Computed values

Crystal	Symmetry	Case	Theory	Mean transverse strain [%]
Ta2VC3	P-3m1	-0.8% uniaxial strain along [0001]	GGA-PBE	0.220
W3MoS4Se4	P3m1	-2.4% uniaxial strain along [1-100]	PBE+D3(BJ)	0.424
Sr2HfTiO6	P4/mmm	+1.2% uniaxial strain along [001]	GGA-PBEsol	-0.230
LaIrGe	I41md	-0.8% uniaxial strain along [001]	r²SCAN	0.334
GeSi7	R3m	-1.5% uniaxial strain along [0001]	GGA-PBEsol	0.281
Hf5CN4	R-3m	+2% uniaxial strain along [0001]	GGA-PBEsol	-0.551
CuGeSb2Te5	P3m1	-1.5% uniaxial strain along [1-100]	rev-vdW-DF2	0.589
chalcopyrite BeSiN2	-	+1.2% uniaxial strain along [001]	GGA-PBE	-0.349
LuAuGe	P63mc	+0.5% uniaxial strain along [0001]	GGA-PBE	-0.102
InAl2BP4	P3m1	+0.75% uniaxial strain along [0001]	r²SCAN	-0.170
GaAl3O6	R-3	-1% uniaxial strain along [11-20]	GGA-PBE	0.260
Zn2SnGeO6	R3	-1% uniaxial strain along [0001]	LDA	0.210
Cd2HgZnS4	P3m1	-3% uniaxial strain along [11-20]	GGA-PBEsol	1.024
alpha-Si3N4	-	-1% uniaxial strain along [11-20]	GGA-PBEsol	0.258
Cd2GeSiO6	R3	+0.8% uniaxial strain along [0001]	r²SCAN	-0.162
InGaAl2O6	R3	+1.6% uniaxial strain along [0001]	GGA-PBE	-0.309
CaSnO3	R-3	+1% uniaxial strain along [0001]	GGA-PBEsol	-0.214
NbMoAl10	R-3	-3% uniaxial strain along [0001]	GGA-PBEsol	0.820
AgCuAl	P3m1	+2.4% uniaxial strain along [0001]	GGA-PBEsol	-0.645
PbCdSSe	R3m	-1% uniaxial strain along [0001]	GGA-PBEsol	0.341
Sc2CuS3Se	P-6m2	-1.5% uniaxial strain along [11-20]	PBE+D3(BJ)	0.508
Ba2CaReS6	I4/m	-3% uniaxial strain along [001]	GGA-PBEsol	1.087
Mg2Cd3Te5	R3m	+2% uniaxial strain along [0001]	r²SCAN	-0.552
YGaN2	P-4m2	-1.5% uniaxial strain along [001]	GGA-PBE	0.605